When a 5-layer stack of BN in Ab Ca Bc Cb Ba stacking (sites lettered from the bottom, anions in capitals) is calculated with r²SCAN+rVV10, the lattice constant set equal to that of the freestanding monolayer is 2.498 Å.

We ran rev-vdW-DF2 on a 5-layer stack of MoS2 in AbA BcB CbC BcB CaC stacking (sites lettered from the bottom, anions in capitals) (remark: not checked against measurements) and found that its lattice constant set equal to that of the freestanding monolayer is 3.163 Å, its interlayer adhesion energy per interface is 22.71 meV Å⁻², its electrostatic potential step Δφ across the slab (vacuum above minus below) is -126.0 mV and its vertical 2D polarization (up is positive) is -1.116 pC/m.

We ran r²SCAN+rVV10 on 6-layer WSe₂ with AbA BcB CaC AbA BcB CaC stacking (stacking written from the bottom layer up, anion sites capitalized) and found that its lattice constant set equal to that of the freestanding monolayer is 3.303 Å, its electrostatic potential step Δφ across the slab (vacuum above minus below) is -244.8 mV and its vertical 2D polarization (up is positive) is -2.168 pC/m.